compound; space group; system; functional; remark; result
tetragonal RbSrCl2Br; P4/mbm; -; DFT (PBEsol); -; V/N 34 A^3/atom
tetragonal HfMoO4; I4_1/amd; neutral molybdenum antisite on the hafnium site (Mo_Hf), vs. pure elements, 24 atoms/cell; DFT (PBEsol); -; formation energy 5.2 eV
tetragonal Sc2InN3(100) slab; P4/nmm; 9.6 Å thick; HSE06 hybrid DFT; -; computed band gap 0.8 eV
trigonal Pb2Bi2S5; P-3m1; 2D sheet, 2 layers thick; r2SCAN+rVV10; -; energy of cleavage 0.3 J/m^2
LaAuN; P4/nmm; -; TM; -; computed band gap 0.0 eV
tetragonal Ba2ScO4; I4/mmm; -; OFR2; doubtful: it includes the strain energy of another functional's geometry; enthalpy of formation -2.9 eV per atom
trigonal Sr3As2 (strontium arsenide); P-3m1; (0001) facet, 6.7 Å thick; r2SCAN meta-GGA; -; computed min. direct gap 1.635 eV
tetragonal Cr4Ru; I4/m; -; MACE-MPA-0 (machine-learned potential); -; V/N 12 A^3/atom
monoclinic RuCo2Ni3Al6(100) slab; P2/m; 12.1 Å thick; HSE06 hybrid DFT; -; computed band gap 0.0 eV
tetragonal LaCr2P2(101) slab; I4/mmm; 7.1 Å thick; r2SCAN+SOC; doubtful: it includes the strain energy of another functional's geometry; surface formation energy 1.3 J/m^2
RhCo4Ga5; P4/mmm; (110) surface, 6.1 Å film; DFT (PBEsol); -; work function φ 4.9 eV
tetragonal HfTi4N5; I4/mmm; -; r2SCAN meta-GGA; -; "a 3.048 Å; unit-cell parameter c 21.53 Å"
tetragonal Y2VAsO8(100) slab; I-4m2; 7.1 Å thick; vdW-DF-cx; doubtful: it includes the strain energy of another functional's geometry; surface formation energy 0.7 J/m^2
tetragonal Ag4TeO5(100) slab; I4/m; 12.4 Å thick; HSE06 hybrid DFT; doubtful; E_vac − E_CBM 6.5 eV
tetragonal Pt4Pd4Zn; I4/mmm; -; r2SCAN meta-GGA; -; electronic density of states near the Fermi level (within about 0.2 eV) 1.091 states/eV per atom
trigonal CsGaBiH; P3m1; -; r2SCAN meta-GGA; -; enthalpy of formation -0.4 eV per atom